First-principles data

According to r²SCAN, electron self-trapping in Ba1 N8 O1 Si6 (Imm2) (remark: the carrier may be free) has an EST of 0.47 eV, a level position below the CBM of 2.07 eV, a lattice distortion energy of 1.60 eV and a hopping barrier of 0.47 eV.